Computed values

| compound | method | remark | result |
|---|---|---|---|
| bismuth lanthanum tungsten tellurium oxide glass (La/(Bi+La+W+Te) = 0.3, W/(Bi+La+W+Te) = 0.19, Te/(Bi+La+W+Te) = 0.1) | r²SCAN+rVV10 | a learned potential made the glass; this method failed its lab check; its conductivities tend to be low | Allen–Feldman thermal conductivity κ$_{AF}$ at T = 600 K 0.507 W m-1 K-1 |
| B$_{0.5}$N$_{0.5}$:H glass (10 at.% H, mass density 2.559 g cm⁻³) | r²SCAN+rVV10 | a learned potential made the glass; this method failed its lab check; its conductivities tend to be low | Allen–Feldman thermal conductivity κ$_{AF}$ at T = 100 K 0.426 W m-1 K-1; Allen–Feldman thermal conductivity κ$_{AF}$ at T = 150 K 0.764 W m-1 K-1; Allen–Feldman thermal conductivity κ$_{AF}$ at T = 200 K 1.10 W m-1 K-1; Allen–Feldman thermal conductivity κ$_{AF}$ at T = 250 K 1.40 W m-1 K-1; Allen–Feldman thermal conductivity κ$_{AF}$ at T = 400 K 2.05 W m-1 K-1; Allen–Feldman thermal conductivity κ$_{AF}$ at T = 500 K 2.32 W m-1 K-1 |
| Si$_{0.659}$N$_{0.341}$:H glass (12 at.% H, mass density 2.165 g cm⁻³) | r²SCAN+rVV10 | a learned potential made the glass; this method failed its lab check; its conductivities tend to be low | Allen–Feldman thermal conductivity κ$_{AF}$ at T = 600 K 0.814 W m-1 K-1 |
| titanium tantalum oxide glass (Ta/(Ti+Ta) = 0.4) | r²SCAN+rVV10 | a learned potential made the glass; this method failed its lab check; its conductivities tend to be low | Allen–Feldman thermal conductivity κ$_{AF}$ at T = 600 K 1.04 W m-1 K-1 |
| amorphous In64Zn21Ga9Sn6 oxide | r²SCAN+rVV10 | a learned potential made the glass; this method failed its lab check; its conductivities tend to be low | Allen–Feldman thermal conductivity κ$_{AF}$ at T = 100 K 0.465 W m-1 K-1; Allen–Feldman thermal conductivity κ$_{AF}$ at T = 150 K 0.609 W m-1 K-1; Allen–Feldman thermal conductivity κ$_{AF}$ at T = 200 K 0.706 W m-1 K-1; Allen–Feldman thermal conductivity κ$_{AF}$ at T = 250 K 0.772 W m-1 K-1; Allen–Feldman thermal conductivity κ$_{AF}$ at T = 400 K 0.870 W m-1 K-1; Allen–Feldman thermal conductivity κ$_{AF}$ at T = 500 K 0.898 W m-1 K-1 |
| S-Ge glass (44 at.% Ge, balance S) | r²SCAN+rVV10 | a learned potential made the glass; this method failed its lab check; its conductivities tend to be low | Allen–Feldman thermal conductivity κ$_{AF}$ at T = 600 K 0.253 W m-1 K-1 |
| hafnium magnesium aluminum oxide glass (Mg/(Hf+Mg+Al) = 0.19, Al/(Hf+Mg+Al) = 0.07) | r²SCAN+rVV10 | a learned potential made the glass; this method failed its lab check; its conductivities tend to be low | Allen–Feldman thermal conductivity κ$_{AF}$ at T = 600 K 1.01 W m-1 K-1 |
| hafnium tantalum lanthanum oxide glass (Ta/(Hf+Ta+La) = 0.25, La/(Hf+Ta+La) = 0.21) | r²SCAN+rVV10 | a learned potential made the glass; this method failed its lab check; its conductivities tend to be low | Allen–Feldman thermal conductivity κ$_{AF}$ at T = 600 K 0.917 W m-1 K-1 |
| Ge-Se-Te-As glass (30 at.% Se, 26 at.% Te and 10 at.% As, balance Ge) | r²SCAN+rVV10 | a learned potential made the glass; this method failed its lab check; its conductivities tend to be low | Allen–Feldman thermal conductivity κ$_{AF}$ at T = 600 K 0.148 W m-1 K-1 |
| SiLaAlON glass (32.3 at.% Si, 4.7 at.% La, 2.4 at.% Al, 31.5 at.% O and 29.1 at.% N) | r²SCAN+rVV10 | a learned potential made the glass; this method failed its lab check; its conductivities tend to be low | Allen–Feldman thermal conductivity κ$_{AF}$ at T = 100 K 0.383 W m-1 K-1; Allen–Feldman thermal conductivity κ$_{AF}$ at T = 150 K 0.591 W m-1 K-1; Allen–Feldman thermal conductivity κ$_{AF}$ at T = 200 K 0.748 W m-1 K-1; Allen–Feldman thermal conductivity κ$_{AF}$ at T = 250 K 0.864 W m-1 K-1; Allen–Feldman thermal conductivity κ$_{AF}$ at T = 400 K 1.07 W m-1 K-1; Allen–Feldman thermal conductivity κ$_{AF}$ at T = 500 K 1.15 W m-1 K-1 |
| zirconium tantalum germanium oxide glass (Ta/(Zr+Ta+Ge) = 0.23, Ge/(Zr+Ta+Ge) = 0.17) | r²SCAN+rVV10 | a learned potential made the glass; this method failed its lab check; its conductivities tend to be low | Allen–Feldman thermal conductivity κ$_{AF}$ at T = 600 K 1.02 W m-1 K-1 |
| amorphous Al76Hf24 oxide | r²SCAN+rVV10 | a learned potential made the glass; this method failed its lab check; its conductivities tend to be low | Allen–Feldman thermal conductivity κ$_{AF}$ at T = 600 K 1.35 W m-1 K-1 |
| gallium silicon tungsten oxide glass (Si/(Ga+Si+W) = 0.3, W/(Ga+Si+W) = 0.2) | r²SCAN+rVV10 | a learned potential made the glass; this method failed its lab check; its conductivities tend to be low | Allen–Feldman thermal conductivity κ$_{AF}$ at T = 100 K 0.336 W m-1 K-1; Allen–Feldman thermal conductivity κ$_{AF}$ at T = 150 K 0.429 W m-1 K-1; Allen–Feldman thermal conductivity κ$_{AF}$ at T = 200 K 0.488 W m-1 K-1; Allen–Feldman thermal conductivity κ$_{AF}$ at T = 250 K 0.528 W m-1 K-1; Allen–Feldman thermal conductivity κ$_{AF}$ at T = 400 K 0.598 W m-1 K-1; Allen–Feldman thermal conductivity κ$_{AF}$ at T = 500 K 0.622 W m-1 K-1 |
| Se-Ge-S glass (16 at.% Ge and 9 at.% S, balance Se) | r²SCAN+rVV10 | a learned potential made the glass; this method failed its lab check; its conductivities tend to be low | Allen–Feldman thermal conductivity κ$_{AF}$ at T = 600 K 0.128 W m-1 K-1 |
| amorphous Hf46Al26La15Zr13 oxide | r²SCAN+rVV10 | a learned potential made the glass; this method failed its lab check; its conductivities tend to be low | Allen–Feldman thermal conductivity κ$_{AF}$ at T = 600 K 0.969 W m-1 K-1 |
| Hf-Ti-O glass (cation ratio Hf:Ti = 88:12) | r²SCAN+rVV10 | a learned potential made the glass; this method failed its lab check; its conductivities tend to be low | Allen–Feldman thermal conductivity κ$_{AF}$ at T = 600 K 1.03 W m-1 K-1 |
| amorphous Ge44Se44Te12 | r²SCAN+rVV10 | a learned potential made the glass; this method failed its lab check; its conductivities tend to be low | Allen–Feldman thermal conductivity κ$_{AF}$ at T = 600 K 0.176 W m-1 K-1 |
| zinc indium tin gallium oxide glass (In/(Zn+In+Sn+Ga) = 0.28, Sn/(Zn+In+Sn+Ga) = 0.25, Ga/(Zn+In+Sn+Ga) = 0.07) | r²SCAN+rVV10 | a learned potential made the glass; this method failed its lab check; its conductivities tend to be low | Allen–Feldman thermal conductivity κ$_{AF}$ at T = 600 K 0.857 W m-1 K-1 |
| silicon barium oxide glass (Ba/(Si+Ba) = 0.26) | r²SCAN+rVV10 | a learned potential made the glass; this method failed its lab check; its conductivities tend to be low | Allen–Feldman thermal conductivity κ$_{AF}$ at T = 100 K 0.338 W m-1 K-1; Allen–Feldman thermal conductivity κ$_{AF}$ at T = 150 K 0.449 W m-1 K-1; Allen–Feldman thermal conductivity κ$_{AF}$ at T = 200 K 0.527 W m-1 K-1; Allen–Feldman thermal conductivity κ$_{AF}$ at T = 250 K 0.585 W m-1 K-1; Allen–Feldman thermal conductivity κ$_{AF}$ at T = 400 K 0.692 W m-1 K-1; Allen–Feldman thermal conductivity κ$_{AF}$ at T = 500 K 0.732 W m-1 K-1 |
| C:H glass (42 at.% H, mass density 1.944 g cm⁻³) | r²SCAN+rVV10 | a learned potential made the glass; the glass is under strong stress; this method failed its lab check; its conductivities tend to be low | Allen–Feldman thermal conductivity κ$_{AF}$ at T = 100 K 0.383 W m-1 K-1; Allen–Feldman thermal conductivity κ$_{AF}$ at T = 150 K 0.612 W m-1 K-1; Allen–Feldman thermal conductivity κ$_{AF}$ at T = 200 K 0.812 W m-1 K-1; Allen–Feldman thermal conductivity κ$_{AF}$ at T = 250 K 0.980 W m-1 K-1; Allen–Feldman thermal conductivity κ$_{AF}$ at T = 400 K 1.33 W m-1 K-1; Allen–Feldman thermal conductivity κ$_{AF}$ at T = 500 K 1.48 W m-1 K-1 |
| Si-As-Se glass (33 at.% As and 30 at.% Se, balance Si) | r²SCAN+rVV10 | a learned potential made the glass; this method failed its lab check; its conductivities tend to be low | Allen–Feldman thermal conductivity κ$_{AF}$ at T = 100 K 0.162 W m-1 K-1; Allen–Feldman thermal conductivity κ$_{AF}$ at T = 150 K 0.179 W m-1 K-1; Allen–Feldman thermal conductivity κ$_{AF}$ at T = 200 K 0.187 W m-1 K-1; Allen–Feldman thermal conductivity κ$_{AF}$ at T = 250 K 0.192 W m-1 K-1; Allen–Feldman thermal conductivity κ$_{AF}$ at T = 400 K 0.199 W m-1 K-1; Allen–Feldman thermal conductivity κ$_{AF}$ at T = 500 K 0.200 W m-1 K-1 |
| amorphous Ta64Al19Hf17 oxide | r²SCAN+rVV10 | a learned potential made the glass; this method failed its lab check; its conductivities tend to be low | Allen–Feldman thermal conductivity κ$_{AF}$ at T = 600 K 0.854 W m-1 K-1 |
| S-Ge glass (15 at.% Ge, balance S) | r²SCAN+rVV10 | a learned potential made the glass; this method failed its lab check; its conductivities tend to be low | Allen–Feldman thermal conductivity κ$_{AF}$ at T = 600 K 0.165 W m-1 K-1 |
| amorphous Sn80Zn20 oxide | r²SCAN+rVV10 | a learned potential made the glass; this method failed its lab check; its conductivities tend to be low | Allen–Feldman thermal conductivity κ$_{AF}$ at T = 600 K 0.936 W m-1 K-1 |